DFT results

HSE06 gives a (11-20)-oriented surface of hexagonal Co4PdNi in P-6m2 (6.3 Å film) an average DOS within approximately ±0.2 eV of the Fermi level of 0.262 states/eV per atom, a DOS spin polarization near E_F of -6.45 % and a maximum local spin moment of 2.207 μ_B.
rev-vdW-DF2 gives a (100)-oriented surface of orthorhombic CaAg2SiSe4 in I222 (7.0 Å film) an ionization energy of 5.66 eV.
PET-MAD-S 1.6+D3(BJ) (machine-learned potential) predicts that monoclinic Bi4STeSe4 in Cm has an isotropic shear modulus μ (Hill approximation) of 18.50 GPa, a modulus of elasticity (Hill average) of 47.01 GPa, a largest normal-mode wavenumber at the simulation cell's Brillouin-zone center of 222.8 cm⁻¹, an energy relative to the composition-weighted average of Bi4STe5 and Bi4SSe5 in their Cm forms of -6.298 meV/atom and a Poisson's ratio (Voigt–Reuss–Hill average) of 0.270.
PET-OMat-S (machine-learned potential) predicts that Hf at the Sr position (Hf_Sr) in tetragonal monostrontium ruthenate in I4/mcm (1 in 8) has a substitutional energy of -0.94 eV.
HSE06 gives a neutral vacancy on the Mg sublattice (V_Mg) (next to 3 S and 1 Se) in monoclinic Mg2Cd2S3Se in Cm (32-atom cell) a calculated widest DOS gap near the Fermi level E_F of 1.085 eV, a calculated energy of the lowest unoccupied state relative to the highest occupied state of 0.750 eV, a net spin magnetisation per cell of 2 μ_B and a maximum local spin moment of 0.323 μ_B.
PBEsol predicts that a (10-10)-oriented surface of hexagonal BaPd2Ga in P63/mmc (7.6 Å film) (remark: doubtful) has an average DOS within approximately ±0.2 eV of the Fermi level of 0.659 states/eV per atom.
r²SCAN predicts that Mo at the Zr position (Mo_Zr) in rhombohedral Zr2V3Al in R-3m (12.5% Mo) has an average DOS within approximately ±0.4 eV of the Fermi level of 1.346 states/eV per atom.
BEEF-vdW predicts that orthorhombic HfTiGe2O8 in Imm2 has a formation enthalpy of -2.40 eV per atom.
HSE06 gives the (001) surface of TiMnO4 in P2/c (9.7 Å film) (remark: not the ground state) an ionization energy of 8.03 eV.
MS1 predicts that a neutral Pt interstitial (Pt_i) in monoclinic Pt7PdGe2Si6 in Pm (32-atom cell, from the pure elements) (remark: doubtful: it includes the strain energy of another functional's geometry) has an E_f of 0.98 eV.
r2SCAN0 gives rhombohedral KRbSn2O3 in R-3m a calculated E_g of 2.57 eV.
LDA predicts that hexagonal Sc3Pd2Al4 in P-6 has an average DOS within approximately ±0.4 eV of the Fermi level of 0.459 states/eV per atom.
r2SCAN+D3(BJ)-ATM gives monoclinic AsS2 in C2 a cell volume per atom of 23.8 Å³ per atom.
PBEsol gives a neutral interstitial C atom (C_i) in cubic TiMnRuSi in F-43m (32-atom cell, from the pure elements) an E_f of 1.24 eV.
BEEF-vdW gives In substituting for Mg in Ca2MgZn4Ge3 in P-4m2 (1 in 4) (remark: doubtful: it includes the strain energy of another functional's geometry) a substitutional energy of 0.29 eV.
r²SCAN gives a (10-10)-oriented surface of rhombohedral V3Mo3Sb2 in R32 (8.1 Å film) a mean nearest-neighbour distance of 2.495 Å, a slab thickness between the outermost nuclei of 6.692 Å and a separation of the closest pair of atoms of 2.330 Å.